Computed values

ordered SnSe₀.₅S₀.₅ in P2₁/m, monoclinic | r2SCAN+rVV10 | density 5.58 g/cm³ | energy above competing phases 4 meV/atom | cohesive energy 3.67 eV/atom
GeTeS in P21/c | r2SCAN+rVV10 | density 4.46 g/cm³ | energy above competing phases 11 meV/atom | cohesive energy 3.43 eV/atom [experiment: GeTeS (α): density = 5.1 g/cm³]
Nb₂O₆SrTi₂ in P4/mmm, tetragonal | r2SCANh | density 5.80 g/cm³ | energy above competing phases 40 meV/atom
La₃PtSi₂ in Pnma, orthorhombic | DFT-PBEsol | density 7.29 g/cm³ | energy above competing phases 33 meV/atom | states at Fermi level 0.81 per eV per atom
Ru2Ge3 in P-4c2 | DFT-r2SCAN | density 9.14 g/cm³ | energy above competing phases 6 meV/atom | cohesive energy 5.17 eV/atom [experiment: Ru2Ge3 (orthorhombic Ru2Ge3 type, Pbcn): density = 9.23 g/cm³ (X-ray density)]
palladium phosphide sulfide in Pbcn, orthorhombic | r2SCAN+rVV10 | density 5.19 g/cm³ | energy above competing phases -61 meV/atom | cohesive energy 4.19 eV/atom [experiment: density = 5.23 g/cm³ (PdPS type, 298 K, X-ray density)]
CuAlSeS in I212121 | r2SCAN+rVV10 | density 4.25 g/cm³ | energy above competing phases 9 meV/atom | cohesive energy 4.25 eV/atom
F₂OSeTb₂ in P6₃/m, hexagonal | DFT-r2SCAN | density 7.76 g/cm³ | energy above competing phases -10 meV/atom
Ge₂Pd₁₃ in P1̄, triclinic | DFT-r2SCAN | density 11.33 g/cm³ | energy above competing phases 32 meV/atom | cohesive energy 4.29 eV/atom | states at Fermi level 0.65 per eV per atom
Ruddlesden–Popper O₁₀Sr₄V₃ | r2SCAN+U | density 5.31 g/cm³ | energy above competing phases 10 meV/atom | states at Fermi level 0.13 per eV per atom
S₂TeY₂ in Immm, orthorhombic | r2SCAN+rVV10 | density 4.11 g/cm³ | energy above competing phases 15 meV/atom | cohesive energy 5.63 eV/atom
NaAg3Ga2 in P6/mmm | DFT-r2SCAN | density 6.86 g/cm³ | energy above competing phases 37 meV/atom | cohesive energy 2.64 eV/atom | states at Fermi level 0.26 per eV per atom
ScTe5 in P-1 | DFT-r2SCAN | density 5.63 g/cm³ | energy above competing phases 72 meV/atom | cohesive energy 3.09 eV/atom
Hg₂In₂Te in R3̄m, rhombohedral | r2SCAN+rVV10 | density 8.98 g/cm³ | energy above competing phases 19 meV/atom | cohesive energy 2.02 eV/atom | states at Fermi level 0.29 per eV per atom
melilite-type Ca₂CoO₇Si₂ | r2SCAN+U | density 3.33 g/cm³ | energy above competing phases 15 meV/atom
cuprous oxide in Pn3̄m, cubic | r2SCAN+rVV10 | density 6.28 g/cm³ | energy above competing phases 49 meV/atom | cohesive energy 4.19 eV/atom [experiment: density = 6.1 g/cm³ (cuprite, specific gravity), cohesive energy = 3.8 eV per atom (heat of atomization of crystalline solid)]
tin(II) bromide in Pnma, orthorhombic | optB86b-vdW | density 5.01 g/cm³ | energy above competing phases -277 meV/atom [experiment: density = 4.923 g/cm³]
CdCsErTe₃ in Cmcm, orthorhombic | DFT-r2SCAN | density 5.81 g/cm³ | energy above competing phases -16 meV/atom [experiment: density = 6.016 g/cm³ (orthorhombic, X-ray density)]
PPd₅Sb in P4/mmm, tetragonal | DFT-r2SCAN | density 10.29 g/cm³ | energy above competing phases 8 meV/atom | cohesive energy 4.25 eV/atom | states at Fermi level 0.60 per eV per atom
ZnInON in Pca21 | DFT-r2SCAN | density 6.38 g/cm³ | energy above competing phases 33 meV/atom | cohesive energy 3.71 eV/atom
YCrB4 in Pbam | DFT-r2SCAN | density 5.18 g/cm³ | energy above competing phases -113 meV/atom | cohesive energy 6.10 eV/atom | states at Fermi level 0.04 per eV per atom [experiment: density = 5.14 g/cm³ (YCrB4 type)]
B₄TaY in P6/mmm, hexagonal | DFT-r2SCAN | density 8.39 g/cm³ | energy above competing phases -51 meV/atom | cohesive energy 6.93 eV/atom | states at Fermi level 0.15 per eV per atom
C₂KNdO₆ in Pc, monoclinic | r2SCAN+rVV10 | density 3.82 g/cm³ | energy above competing phases -36 meV/atom
Ho3Sc2S7 in Cm | DFT-PBEsol | density 5.53 g/cm³ | energy above competing phases 13 meV/atom | states at Fermi level 0.13 per eV per atom
calcium magnesium nitride in P3̄m1, trigonal | DFT-r2SCAN | density 2.96 g/cm³ | energy above competing phases -48 meV/atom | cohesive energy 4.00 eV/atom
Ti5B6 in Cmmm | DFT-r2SCAN | density 4.59 g/cm³ | energy above competing phases 3 meV/atom | cohesive energy 6.46 eV/atom | states at Fermi level 0.36 per eV per atom
K2Pd3Se4 in Fddd | r2SCAN+rVV10 | density 5.30 g/cm³ | energy above competing phases -33 meV/atom | cohesive energy 3.67 eV/atom
AlCa₂NiO₅ in Ima2, orthorhombic | DFT-r2SCAN | density 3.96 g/cm³ | energy above competing phases 17 meV/atom | cohesive energy 5.63 eV/atom | states at Fermi level 0.08 per eV per atom
Cu₂Gd in Imma, orthorhombic | DFT-r2SCAN | density 8.77 g/cm³ | energy above competing phases -15 meV/atom | cohesive energy 4.14 eV/atom | states at Fermi level 0.54 per eV per atom
barium tellurate in Pbcn, orthorhombic | DFT-r2SCAN | density 5.30 g/cm³ | energy above competing phases -44 meV/atom | cohesive energy 4.56 eV/atom
NaNO2 in Imm2, no spin | r2SCAN+U | density 2.21 g/cm³ [experiment: NaNO2 (orthorhombic, Imm2): density = 2.17 g/cm³ (273 K)]
Ga₂Mg₂Se₃Te₂ in P3̄m1, trigonal | rev-vdW-DF2 | density 4.77 g/cm³ | energy above competing phases 2 meV/atom